Computed values

Crystal, Space group, Theory, Remark, Result
trigonal Zn₄CdMgTe₆, P3m1, MS0, -, hole effective mass (harmonic mean over directions) 0.311 mₑ
tetragonal MgHg₂SnTe₄, I4̄, r²SCAN, -, hole effective mass (harmonic mean over directions) 0.820 mₑ
TaRhPb, F-43m, MS-PBEl, -, hole effective mass (harmonic mean over directions) 0.546 mₑ
hexagonal Mg₃BAsO₃, P6₃/mmc, r²SCAN, -, hole effective mass (harmonic mean over directions) 0.279 mₑ
cubic HfRb₂Br₆, Fm3̄m, r²SCAN, doubtful, hole effective mass (harmonic mean over directions) 1.234 mₑ
monoclinic ordered In₀.₅Ga₁.₅Se₂Te, Cm, LDA, -, hole effective mass (harmonic mean over directions) 0.644 mₑ
rhombohedral AlNaSe₂, R3̄m, MS-B86bl, -, hole effective mass (harmonic mean over directions) 0.559 mₑ
monoclinic ordered Rb₀.₂₅K₀.₅Na₀.₂₅Cl, P2/m, GGA-PBEsol, -, hole effective mass (harmonic mean over directions) 1.504 mₑ; Voigt–Reuss–Hill shear modulus 9.94 GPa; Young's modulus (Voigt–Reuss–Hill average) 25.39 GPa; Hill-averaged Poisson ratio 0.277; longitudinal sound velocity v_l (polycrystalline) 3.745 km s⁻¹
NaCaAsO4, I-4, PBEsol+U, doubtful, hole effective mass (harmonic mean over directions) 9.021 mₑ
monoclinic Al₅GaP₅As, Cm, mBJ, -, hole effective mass (harmonic mean over directions) 0.417 mₑ
BaCaAg2P2, P-3m1, r²SCAN, doubtful: the gap is so narrow that the bands may be inverted, hole effective mass (harmonic mean over directions) 0.121 mₑ
cubic PbMg₆O₈, Fm3̄m, GGA-PBEsol, doubtful, hole effective mass (harmonic mean over directions) 1.456 mₑ
trigonal CdMg₂P₂, P3m1, r²SCAN, -, hole effective mass (harmonic mean over directions) 0.335 mₑ
SrCaAg2P2, P-3m1, TM, doubtful: the gap is so narrow that the bands may be inverted, hole effective mass (harmonic mean over directions) 0.085 mₑ
triclinic ordered Zn₀.₅Hg₀.₅Se₀.₂₅S₀.₇₅, P1, GGA-PBEsol, -, hole effective mass (harmonic mean over directions) 0.331 mₑ; Voigt–Reuss–Hill shear modulus 17.19 GPa; Young's modulus (Voigt–Reuss–Hill average) 45.55 GPa; Hill-averaged Poisson ratio 0.325; longitudinal sound velocity v_l (polycrystalline) 3.185 km s⁻¹
monoclinic KC₂N₂Br, C2/m, r²SCAN, -, hole effective mass (harmonic mean over directions) 2.764 mₑ; Voigt–Reuss–Hill shear modulus 4.33 GPa; Young's modulus (Voigt–Reuss–Hill average) 11.69 GPa; Hill-averaged Poisson ratio 0.351; longitudinal sound velocity v_l (polycrystalline) 3.047 km s⁻¹